Calculated properties

* gas-phase dissociation Ta(NtBu)Br3 → TaBr3 + NtBu: PBE0-D3(BJ)//ωB97X-D3(BJ) (remark: not checked against measurements; a ground state's spin is unsure) 0 K bond dissociation energy 6.25 eV
* the gas-phase dissociation SnMe2(iPr) → SnMe2 + iPr: r2SCAN-D4//ωB97X-D3(BJ) (remark: not checked against measurements) 0 K bond dissociation energy 1.25 eV
* the gas-phase dissociation MoCl3(NMe2) → MoCl2(NMe2) + Cl: r2SCAN-D4//ωB97X-D3(BJ) (remark: not checked against measurements) 0 K bond dissociation energy 3.62 eV
* the gas-phase dissociation SbH2 → SbH + H: CCSD(T)//ωB97X-D3(BJ) (remark: not checked against measurements) 0 K bond dissociation energy 2.57 eV
* the gas-phase dissociation GeCl2(CO) → GeCl(CO) + Cl: B2GP-PLYP-D3(BJ)//ωB97X-D3(BJ) (remark: not checked against measurements) 0 K bond dissociation energy 3.77 eV
* gas-phase dissociation AlMe(NH3) → Al(NH3) + CH3: r2SCAN-D4//ωB97X-D3(BJ) (remark: not checked against measurements; a structure keeps a stray imaginary mode) 0 K bond dissociation energy 2.73 eV
* gas-phase dissociation Al(OiPr)2 → Al(OiPr) + OiPr: ωB97M-V//ωB97X-D3(BJ) (remark: not checked against measurements) 0 K bond dissociation energy 2.58 eV
* reaction MoO(NH₂)₂(g) → MoO(NH₂)(g) + NH₂(g): B2GP-PLYP-D3(BJ)//ωB97X-D3(BJ) (remark: not checked against measurements; a ground state's spin is unsure) 0 K bond dissociation energy 3.73 eV
* reaction SnH₃(NiPr₂)(g) → SnH₃(g) + NiPr₂(g): ωB97M-V//ωB97X-D3(BJ) (remark: not checked against measurements) 0 K bond dissociation energy 2.50 eV
* Bi + H dissociation channel of the isolated BiH molecule: CCSD(T)//ωB97X-D3(BJ) (remark: not checked against measurements) 0 K bond dissociation energy 2.11 eV
* gas-phase dissociation BMe(OH)2 → BMe(OH) + OH: ωB97M-V//ωB97X-D3(BJ) (remark: not checked against measurements) 0 K bond dissociation energy 6.35 eV
* gas-phase dissociation AlMe(O2CH) → AlMe + O2CH: r2SCAN-D4//ωB97X-D3(BJ) (remark: not checked against measurements) 0 K bond dissociation energy 4.24 eV
* the gas-phase dissociation SnH3(SH) → SnH3 + SH: B2GP-PLYP-D3(BJ)//ωB97X-D3(BJ) (remark: not checked against measurements) 0 K bond dissociation energy 3.09 eV
* reaction C₂F₃I(g) → CFI(g) + CF₂(g), parent molecule: trifluoroiodoethylene: CCSD(T)//ωB97X-D3(BJ) (remark: not checked against measurements) 0 K bond dissociation energy 3.65 eV
* gas-phase dissociation MoCl(NMe2) → MoCl + NMe2: B2GP-PLYP-D3(BJ)//ωB97X-D3(BJ) (remark: not checked against measurements) 0 K bond dissociation energy 3.15 eV
* the gas-phase dissociation NiCl(OH) → NiCl + OH: B2GP-PLYP-D3(BJ)//ωB97X-D3(BJ) (remark: not checked against measurements; spin-contaminated; an electronic state is unsure) 0 K bond dissociation energy 4.24 eV
* gas-phase dissociation AlH2(tBu) → AlH2 + tBu: r2SCAN-D4//ωB97X-D3(BJ) (remark: not checked against measurements) 0 K bond dissociation energy 2.54 eV
* gas-phase dissociation Hf(EtCp)(NMe2)3 → Hf(NMe2)3 + EtCp: B2GP-PLYP-D3(BJ)//ωB97X-D3(BJ) (remark: not checked against measurements) 0 K bond dissociation energy 4.51 eV
* gas-phase dissociation InCl3(thf) → InCl2(thf) + Cl, thf: tetrahydrofuran: PBE0-D3(BJ)//ωB97X-D3(BJ) (remark: not checked against measurements) 0 K bond dissociation energy 3.91 eV
* vapor-phase elimination of atomic H from TaH₂Cl₂ to give TaHCl₂: PBE0-D3(BJ)//ωB97X-D3(BJ) (remark: not checked against measurements) 0 K bond dissociation energy 2.87 eV
* gas-phase dissociation GeCl(NMe2) → Ge(NMe2) + Cl: ωB97M-V//ωB97X-D3(BJ) (remark: not checked against measurements) 0 K bond dissociation energy 4.21 eV
* gas-phase dissociation ZnMeEt → ZnMe + C2H5: PBE0-D3(BJ)//ωB97X-D3(BJ) (remark: not checked against measurements) 0 K bond dissociation energy 2.74 eV
* the gas-phase dissociation MoF5(NHtBu) → MoF5 + NHtBu: PBE0-D3(BJ)//ωB97X-D3(BJ) (remark: not checked against measurements) 0 K bond dissociation energy 2.10 eV
* gas-phase dissociation acnac → CH3C(O)CHC(CH3)N + CH3, parent molecule: the neutral radical of the 4-methylamino-3-penten-2-onato ligand: ωB97M-V//ωB97X-D3(BJ) (remark: not checked against measurements) 0 K bond dissociation energy 3.06 eV
* gas-phase dissociation GaMe2(SiH3) → GaMe(SiH3) + CH3: r2SCAN-D4//ωB97X-D3(BJ) (remark: not checked against measurements) 0 K bond dissociation energy 2.89 eV
* gas-phase dissociation NbMe → Nb + CH3: ωB97M-V//ωB97X-D3(BJ) (remark: not checked against measurements) 0 K bond dissociation energy 2.52 eV
* vapor-phase elimination of atomic O from SbO₂F to give SbOF: PBE0-D3(BJ)//ωB97X-D3(BJ) (remark: not checked against measurements) 0 K bond dissociation energy 1.99 eV
* vapor-phase elimination of atomic Cl from Si₂HCl₅ to give SiHCl₂SiCl₂, parent molecule: pentachlorodisilane: B2GP-PLYP-D3(BJ)//ωB97X-D3(BJ) (remark: not checked against measurements) 0 K bond dissociation energy 4.52 eV
* vapor-phase elimination of atomic F from MnOF₂ to give MnOF: CCSD(T)//ωB97X-D3(BJ) (remark: not checked against measurements; some of this molecule's thresholds have a large triples correction; spin-contaminated) 0 K bond dissociation energy 4.26 eV
* gas-phase dissociation TeMeCl → TeMe + Cl: ωB97M-V//ωB97X-D3(BJ) (remark: not checked against measurements) 0 K bond dissociation energy 2.60 eV
* vapor-phase elimination of atomic Br from InBr₃(C₂H₄) to give InBr₂(C₂H₄): PBE0-D3(BJ)//ωB97X-D3(BJ) (remark: not checked against measurements) 0 K bond dissociation energy 3.26 eV
* gas-phase dissociation Rh(Me-amd)2 → Rh(Me-amd) + Me-amd, Me-amd: N,N'-dimethylacetamidinato: ωB97M-V//ωB97X-D3(BJ) (remark: not checked against measurements; a ground state's spin is unsure) 0 K bond dissociation energy 3.86 eV